First-principles data

Crystal; Method; Result
ZrRu(111) covered by Pt(111), lattice match 2; r2SCAN+rVV10; "ideal work of separation 4.69 J/m2; shortest film–substrate distance 2.64 Å; work function difference (Pt minus ZrRu) 1.71 eV"
Cu(110) covered by Pt2Ge3(201), lattice match 4; r2SCAN+rVV10; "ideal work of separation 2.75 J/m2; shortest film–substrate distance 2.24 Å; work function difference (Pt2Ge3 minus Cu) 0.313 eV"
Fm-3m Ir(100) on Fm-3m ThP(100); r2SCAN+rVV10; "ideal work of separation 3.90 J/m2; shortest film–substrate distance 2.52 Å; work function difference (Ir minus ThP) 2.94 eV"
C2/m Al2O3(100) on Imma Zn2SnO4(011) [spinel (111)]; r2SCAN+rVV10; "ideal work of separation 1.48 J/m2; shortest film–substrate distance 1.87 Å"